At the rev-vdW-DF2 level, the reaction SiH3Cl* → SiH2Cl* + H* on Ni/Si-terminated NiSi(111) precovered with 6.9 Cl per nm² (1.16 nm² cell) (remark: not checked against measurements; the layer rearranges into a higher form than its reference, and a lower one may exist) shows an energy change of the surface reaction, each species adsorbed on its own of -0.05 eV.
At the r2SCAN+rVV10 level, the etch step (*N)2(*NH)SiF + HF(g) + HF(g) → (*N)2SiF2 + *NH2 + HF(g) (HF breaking the Si-N back bond (to *NH), with a second HF as the proton's relay) on a-Si3N4 with 4.3 NH2/nm² and 4.3 NH/nm² (Si site, starting coordination 1 F (1.61 Å) + 3 N (1.70, 1.78, 1.82 Å), rupture of the 1.70 Å bond, lateral cell area 1.16 nm²) (remark: not checked against measurements; one patch of a glass that a learned potential made; one site of one small amorphous model; other bonds change too; the surface is metastable, as it has a lower form) shows a reaction energy E_rxn (separated reactants to separated products, best of the sites sampled) of 1.04 eV.
According to optB88-vdW//rev-vdW-DF2, the surface step MoF5* + SiH3* → MoF4* + SiH3F* at MoSi2(110) in its tetragonal phase with mixed Mo/Si termination (remark: this method puts whole depositions too far uphill) has an energy change of the surface reaction, each species adsorbed on its own of -0.92 eV.
According to rev-vdW-DF2, the reaction Rh(acac)(cod)* + O* → Rh(cyclo[CCH2CH2CHCHCH2CH2CH])(acac)* + OH* on Rh(100) (acac: acetylacetonate, cod: 1,5-cyclooctadiene) (remark: this method puts whole depositions too far uphill) has an energy change of the surface reaction, each species adsorbed on its own of -0.68 eV.
At the optB88-vdW//rev-vdW-DF2 level, the reaction Mo(C6H6)2* + O* → Mo(cyclo[CCHCHCHCHCH])(C6H6)* + OH* on Mo(111) (remark: this method puts whole depositions too far uphill; an adsorbate's ring lies on the surface, and has nearly left its metal) shows an energy change of the surface reaction, each species adsorbed on its own of -3.15 eV.
At the ωB97M-V//r2SCAN+rVV10 level, the reaction O-H* + WF6 → O-WF5* + HF (first ligand exchange) on AlN(10-10) with adsorbed OH (one per top Al) and H (one per top N) (surface supercell of 0.93 nm²) (remark: not checked against measurements) shows a reaction energy from separated reactants to separated products of -0.53 eV, a reaction energy from separated reactants to adsorbed products, before desorption of -1.20 eV and an energy required to desorb the gaseous product of 0.67 eV.
According to RPBE//rev-vdW-DF2, the O-transfer step from adsorbed CFO to the Ir(100) surface, CFO* → CF* + O* (remark: not checked against measurements) has an energy change of the surface reaction, each species adsorbed on its own of 0.12 eV.
At the optB88-vdW//rev-vdW-DF2 level, the dissociation step Mo(HBr)NBr2(ad) → MoNBr2(ad) + HBr(ad) on β-Mo2N(001) with mixed Mo/N termination (remark: this method puts whole depositions too far uphill; a bond is so stretched that an adsorbate may be little more than its pieces) shows an energy change of the surface reaction, each species adsorbed on its own of -0.06 eV.
At the r2SCAN+rVV10//rev-vdW-DF2 level, the reaction Al(iPr-amd)(CH3)* → Al(iPr-amd)* + CH3* on Al-terminated Ni2Al3(10-11) (iPr-amd: N,N'-diisopropylacetamidinate) (remark: this method puts whole depositions too far uphill) shows an energy change of the surface reaction, each species adsorbed on its own of 0.46 eV.
At the r2SCAN+rVV10//rev-vdW-DF2 level, the reaction [CH3][N]1[SiH]2[N]([CH3])[C]12[CH3]* → [CH3][N]1[Si]2[N]([CH3])[C]12[CH3]* + H* on Co(0001) (remark: not checked against measurements) shows an energy change of the surface reaction, each species adsorbed on its own of -0.23 eV.
At the rev-vdW-DF2//r2SCAN+rVV10 level, the etch step (*O)SiF3 + *Si-F → *O-*Si + SiF4(g), where the two that stay were already bonded before the step (SiF4 leaving, with a neighbour's F; once the site has reacted with 1 HF) on a-SiO2 with a surface fluorine concentration of 4.1 at./nm² (scission of the 1.61 Å bond at the Si with starting bonds Si-F 1.56, 1.57, 1.57 Å and Si-O 1.61 Å, in-plane cell area 1.45 nm²) (remark: r2SCAN+rVV10 missed its lab check on desorption; one patch of a glass that a learned potential made; one site of one small amorphous model; the surface is metastable, as it has a lower form) shows a ΔE for the reaction giving separated products of 2.99 eV.
According to RPBE//rev-vdW-DF2, the dissociation of adsorbed SiF2I into adsorbed SiFI and F on the Co/Si-terminated CoSi2(110) surface (remark: not checked against measurements) has an energy change of the surface reaction, each species adsorbed on its own of 0.57 eV.
At the optB88-vdW//rev-vdW-DF2 level, the reaction of adsorbed AlCl with adsorbed H to give adsorbed Al and adsorbed HCl on the Al/Ru-terminated (110) surface of RuAl (remark: this method puts whole depositions too far uphill) shows an energy change of the surface reaction, each species adsorbed on its own of 2.00 eV.
At the rev-vdW-DF2 level, the reaction CH3CH(CH3)NCHCHNC(CH2)CH3* → CH3C(CH2)NCHCHNC(CH3)CH3* + H* on Al-terminated NiAl(100) (remark: not checked against measurements) shows an energy change of the surface reaction, each species adsorbed on its own of -0.24 eV.
At the rev-vdW-DF2 level, the elementary step *CH3CH2CH2CH → *CH3CH2CH2C + *H on the Si/Ti-terminated (131) facet of TiSi2 (C54 structure, a < b < c) (remark: not checked against measurements) shows an energy change of the surface reaction, each species adsorbed on its own of 0.19 eV.
At the r2SCAN+rVV10 level, the ligand transfer F* + Zn(C2H5)2 → C2H5* + ZnF(C2H5), which hands C2H5 to a top Al atom (originally bonded to 4 F and 2 O) on amorphous AlOF (1.39 nm² cell) (remark: not checked against measurements; one site of one small amorphous model; the ligand ends on another atom; the starting site has a lower form) shows a reaction energy from the separated reactants to the separated products of 1.21 eV and an E_des(product) of 1.34 eV.
According to RPBE//rev-vdW-DF2, SiH2Cl2(ads) → SiH2Cl(ads) + Cl(ads) on WSi2(112) (tetragonal, Si termination, Br precoverage 6.4 nm⁻²) (A = 1.24 nm²) (remark: not checked against measurements; the surface itself rearranges; an adsorbed state may be short-lived; the layer rearranges into a higher form than its reference, and a lower one may exist; the layer has a lower arrangement that the search missed) has an energy change of the surface reaction, each species adsorbed on its own of 1.15 eV.
According to RPBE//rev-vdW-DF2, the reaction HCOOH* → HCO* + OH* on Ru(10-15) precovered with 2.4 Me-amd per nm² (1.69 nm² cell, Me-amd: N,N'-dimethylacetamidinate) (remark: not checked against measurements; an adsorbed state may be short-lived) has an energy change of the surface reaction, each species adsorbed on its own of 0.05 eV.
At the rev-vdW-DF2//r2SCAN+rVV10 level, the reaction O-H* + O-SnI3* → (O)2SnI2* + HI (later ligand exchange; following O-H* + SnI4 → O-SnI3* + HI; the grafted Sn is bonded to one O and one OH of the surface) on hydroxylated rutile SnO2(110), with 4.7 terminal OH and 4.7 bridging OH per nm² (1.29 nm² cell) (remark: not checked against measurements; sensitive to the slab's thickness) shows an overall reaction energy, products separated of 1.27 eV, a reaction energy ΔE before by-product desorption, products adsorbed of 1.02 eV and an energy required to desorb the gaseous product of 0.24 eV.
According to HSE06-D3(BJ)//r2SCAN+rVV10, the reaction H* + H* → H2(g) (recombinative desorption) at two neighbouring top atoms (Ge-H and Sn-H) on Ge(111) surface covered with adsorbed hydrogen (surface supercell of 1.25 nm²) (remark: not checked against measurements) has an overall reaction energy, products separated of 1.28 eV, a reaction energy ΔE before by-product desorption, products adsorbed of 1.17 eV and an energy required to desorb the gaseous product of 0.11 eV.
According to r2SCAN on r2SCAN+rVV10 geometries, the reaction La-O + HCl → La-Cl + H-O of one molecule with one La-O bond in glassy La2O3 (one typical site with d(La–O) = 2.41 Å, CN(attacked La) = 6 O, CN(leaving O) = 4 La, ∠La–O–La = 95°, 98° and 110° to this bond) (remark: the same calculation in r2SCAN+rVV10 missed its lab check on reaction energies; a learned potential made the glass; other bonds change too; the search is unsure in glasses with a metal; the molecule falls apart with no barrier; the attacked bond doesn't fully break) has a ΔE_r with respect to the isolated gas molecule and the empty glass host (exothermic if < 0) of -1.32 eV.
At the r2SCAN+rVV10 level, the ligand transfer O* + PF5 → O-PF4* + F*, which hands F to a top Mg atom (originally bonded to 5 O) on bare MgO(100) (1.41 nm² cell) (remark: not checked against measurements; a halogen has also taken the site of a surface O) shows a reaction energy relative to the separated reactants, at the most favorable site found of -2.55 eV.
According to rev-vdW-DF2, the reaction Ir(Me-amd)(CO)* → Ir(Me-amd)* + CO* on Si-terminated IrSi(011) (axes b < a < c) precovered with 15.3 Si per nm² (1.57 nm² cell, Me-amd: N,N'-dimethylacetamidinate) (remark: this method puts whole depositions too far uphill; the surface itself rearranges; the layer rearranges into a higher form than its reference, and a lower one may exist; the layer is metastable) has an energy change of the surface reaction, each species adsorbed on its own of -0.02 eV.
At the r2SCAN+rVV10//rev-vdW-DF2 level, the reaction Mo(C6H6)* → Mo(cyclo[CCHCHCHCHCH])* + H* on Si-terminated Mo5Si3(110) (remark: this method puts whole depositions too far uphill) shows an energy change of the surface reaction, each species adsorbed on its own of 0.72 eV.